1. H-covered Ru(0001) (θ = 1 ML, fcc sites), surface Ru atom (bonded to 4 H and 9 Ru; 0.1 Å above the adsorbate-free surface's top heavy atom) beside reacted Cl2 (split into 2 × Cl (on Ru)), coverage 0.99 per nm²: RPBE ΔSCF on r2SCAN+rVV10 geometries (remark: other products may be lower) core-level Ru 3d5/2 binding energy (from the Fermi level, calibrated to one measured line) 279.97 eV, core-level Ru 3d5/2 binding-energy shift (relative to the substrate's own line) -0.02 eV